CuFeO3(0001) slab [R-3, No. 148] | DFT (r2SCAN) | work function: 5.7 eV
Hf2ZnC(001) slab [Cmcm, No. 63] | DFT (r2SCAN) | work function: 4.0 eV
Ba3Ag3In(010) slab [Cmcm, No. 63] | DFT (r2SCAN) | work function: 2.0 eV
Zr2Ge(101) slab [I4/mcm, No. 140] | DFT (r2SCAN) | work function: 3.4 eV
Sc2MgO [P63/mmc], (10-10) surface | DFT (r2SCAN) | work function: 3.4 eV
Cs2Hf3Se6(131) slab [C2/m, No. 12] | r2SCAN+rVV10 | work function: 2.7 eV
SrNi2Al9(10-10) slab [P6/mmm, No. 191], no spin | DFT (r2SCAN) | work function: 3.6 eV
Y2CTe(10-10) slab [P63/mmc, No. 194] | r2SCAN+rVV10 | work function: 4.0 eV
V3Mo3Si2(10-14) slab [R32, No. 155] | DFT (r2SCAN) | work function: 4.1 eV
Ag6VF12(21-31) slab [R-3, No. 148] | DFT (r2SCAN) | work function: 6.3 eV
Hf3RhO [Cmcm], (130) surface | DFT (r2SCAN) | work function: 3.9 eV
Sc2InO [P63/mmc], (10-10) surface | DFT (r2SCAN) | work function: 3.4 eV
NaLi2Ag2(100) slab [P4/mmm, No. 123] | DFT (r2SCAN) | work function: 2.6 eV
Sc4Pd2In5(10-2) slab [P2/m, No. 10] | DFT (r2SCAN) | work function: 4.3 eV
LiCa3Ni(301) slab [Pnma, No. 62], no spin | DFT (r2SCAN) | work function: 2.8 eV
HfIrSn(30-32) slab [P-62m, No. 189] | DFT (r2SCAN) | work function: 4.2 eV
Sc6In2N(331) slab [Fm-3m, No. 225] | DFT (r2SCAN) | work function: 3.6 eV
Heusler Co2MnGa(331) slab | DFT (r2SCAN) | work function: 4.4 eV
YNbN2 [P63/mmc], (10-12) surface | DFT (r2SCAN) | work function: 3.5 eV
Ni5Ru2(010) slab [C2/c, No. 15] | DFT (r2SCAN) | work function: 4.8 eV
ScNiIrSi3 [I4/mmm], (114) surface, no spin | DFT (r2SCAN) | work function: 4.5 eV
Sc2Fe3Al(01-12) slab [R-3m, No. 166] | DFT (r2SCAN) | work function: 3.5 eV
Gd2PtAl6Si4(0001) slab [R-3m, No. 166] | DFT (r2SCAN) | work function: 4.2 eV
VFe(100) slab [Fd-3m, No. 227] | DFT (r2SCAN) | work function: 4.2 eV